Mo(NMe2)4 adsorbed on Si(100)-(2×1), with one OH and one H on each dimer, and every OH on the same side of the row, undissociated, 0.85 molecules/nm² by HSE06-D3//r2SCAN+rVV10 (remark: not checked against measurements; the gap nearly closes, so it's sensitive to the cell and method) → adsorbate binding energy Eb (more negative = stronger binding) -0.95 eV
Me3Ga on the clean (100) face of TiN, undissociated, 0.86 molecules/nm² by RPA@PBEsol//r2SCAN+rVV10 (remark: not checked against measurements) → adsorbate binding energy Eb (more negative = stronger binding) -1.26 eV
MeOH adsorbed on bare α-Al2O3(0001), coverage 0.73 per nm², intact by r2SCAN+rVV10 → adsorbate binding energy Eb (more negative = stronger binding) -1.62 eV
SiMe3Cl adsorbed on aminated monoclinic HfO2(001), with 3.8 bridging NH2 and 3.8 bridging OH per nm², undissociated, 0.95 molecules/nm² by r2SCAN+rVV10 (remark: not checked against measurements; the surface is metastable, as it has a lower form; at best metastable, as a reacted form is lower in r2SCAN+rVV10) → adsorbate binding energy Eb (more negative = stronger binding) -0.54 eV
CF4 on Si-CH3-terminated α-cristobalite SiO2(101) (4.9 Si-CH3 per nm²), undissociated, 0.61 molecules/nm² by ωB97M-V//r2SCAN+rVV10 (remark: not checked against measurements) → adsorbate binding energy Eb (more negative = stronger binding) -0.19 eV
MeCHO adsorbed on β-Si3N4(0001) with 6.0 F and 6.0 NH per nm², undissociated, 0.67 molecules/nm² by ωB97M-V//r2SCAN+rVV10 (remark: not checked against measurements) → adsorbate binding energy Eb (more negative = stronger binding) -0.52 eV
TiCl4 on fluorinated rutile TiO2(110) (5.2 terminal F and 5.2 bridging F per nm²), undissociated, 0.87 molecules/nm² by ωB97M-V//r2SCAN+rVV10 (remark: not checked against measurements; depends on the slab's thickness; the surface is metastable, as it has a lower form) → adsorbate binding energy Eb (more negative = stronger binding) -0.39 eV
acetylacetone (enol) adsorbed on 4H-SiC(0001), with one OH on each top Si atom, coverage 1.02 per nm², intact by rev-vdW-DF2//r2SCAN+rVV10 (remark: not checked against measurements; an idealized termination) → adsorbate binding energy Eb (more negative = stronger binding) -0.53 eV
CF2O(ads) on Ru(0001) by rev-vdW-DF2 (remark: this method missed its lab check; some starts fell apart, so it may be short-lived) → adsorption energy ΔE_ads (exothermic negative) -0.88 eV, ΔEf [H2O(g)/CH4(g)/HF(g)/H2(g) reference] 1.88 eV
CH3NH2(ads) on Ir(111) by optB88-vdW//rev-vdW-DF2 (remark: the same calculation in rev-vdW-DF2 missed its lab check) → adsorption energy ΔE_ads (exothermic negative) -1.52 eV, ΔEf (vs. CH4(g), NH3(g), H2(g)) -0.49 eV
MoCl4 adsorbed on Mo(110) precovered with 7.1 NH per nm², 1.12 nm² cell by optB88-vdW//rev-vdW-DF2 (remark: the same calculation in rev-vdW-DF2 missed its lab check on clean surfaces; the layer rearranges into a higher form than its reference, and a lower one may exist; it may split as it lands; the layer has a lower arrangement that the search missed; the search may have missed a lower arrangement of the layer) → adsorption energy ΔE_ads (exothermic negative) -4.80 eV
BF3 adsorbed on hydroxylated wurtzite ZnO(10-10), with 3.0 terminal OH, 3.0 bridging OH and 3.0 H2O per nm², coverage 0.75 per nm², intact by HSE06-D3//r2SCAN+rVV10 (remark: not checked against measurements) → adsorbate binding energy Eb (more negative = stronger binding) -1.53 eV
AlMe3 adsorbed on W(110), with half a layer of O in threefold hollows (2×1), undissociated, 0.88 molecules/nm² by RPA@PBEsol//r2SCAN+rVV10 (remark: not checked against measurements; counts from the monomer, though the vapour can be largely dimers; at best metastable, as a reacted form is lower in r2SCAN+rVV10) → adsorbate binding energy Eb (more negative = stronger binding) -1.07 eV
O3/Ge(100)-p(2×2), clean surface with buckled dimers, undissociated, 0.78 molecules/nm² by HSE06-D3//r2SCAN+rVV10 (remark: the same calculation in r2SCAN+rVV10 missed its lab check; at best metastable, as a reacted form is lower in r2SCAN+rVV10) → adsorbate binding energy Eb (more negative = stronger binding) -3.66 eV
dichloro(tetramethylethylenediamine)cobalt adsorbed on bare Cu(111), undissociated, 1.14 molecules/nm² by vdW-DF2 (remark: the same calculation in r2SCAN+rVV10 missed its lab check; partly dissociated, with a bond stretched by over 18%; at best metastable, as a reacted form is lower in r2SCAN+rVV10) → adsorbate binding energy Eb (more negative = stronger binding) -0.95 eV